{"compound": "Pb3Th2Si3O13", "space_group": "P6_3", "method": "r2SCAN meta-GGA", "net magnetic moment [μB/atom]": 0.00}
{"compound": "CaNi6", "space_group": "I4/mmm", "method": "r2SCAN meta-GGA", "net magnetic moment [μB/atom]": 0.48}